Calculated properties

crystal; case; theory; remark; energy difference ΔE (two hydroxyls minus intact molecule) [eV]
one extra H2O molecule (intact or dissociated into two OH groups) in a-InGaZnO4 (cooling rate 270 K/ps); at a site beside a void where it rests at charge 0 as two hydroxyls, with O bonded to Ga at 1.97 Å, In at 2.31 Å, In at 2.33 Å, and O bonded to Ga at 1.94 Å, In at 2.22 Å; DD-PBE0; "a learned potential made the glass; not checked against measurements, and a related check on crystals missed; one site in one model"; -0.47
one added water molecule (whole or as two hydroxyls) in amorphous In-Ga oxide (In:Ga = 1:1); at a site beside a void where it rests at charge 0 as two hydroxyls, with O bonded to Ga at 1.86 Å, In at 2.14 Å, and O bonded to Ga at 2.01 Å, In at 2.41 Å, In at 2.60 Å; HSE06 (relaxed in HSE06); "a learned potential made the glass; not checked against measurements, and a related check on crystals missed; one site in one model"; -0.58
water interstitial (H2O or 2 OH) in amorphous In-Ga-Zn oxide of atomic ratio In:Ga:Zn = 3:1:2; at a site beside a void where it rests at charge 0 as two hydroxyls, with O bonded to In at 2.19 Å, In at 2.21 Å, In at 2.27 Å, and O bonded to Zn at 2.03 Å, In at 2.10 Å; DFT (r2SCAN); "a learned potential made the glass; not checked against measurements, and a related check on crystals missed; one site in one model; includes a lasting rearrangement of the glass"; -1.07
one added water molecule (whole or as two hydroxyls) in amorphous In-Zn oxide (In:Zn = 1:5); at a site beside a void where it rests at charge 0 as two hydroxyls, with O bonded to Zn at 2.05 Å, Zn at 2.06 Å, Zn at 2.21 Å, and O bonded to Zn at 1.95 Å, Zn at 2.01 Å, Zn at 2.05 Å; DD-PBE0; "a learned potential made the glass; not checked against measurements, and a related check on crystals missed; one site in one model; includes a lasting rearrangement of the glass"; -0.75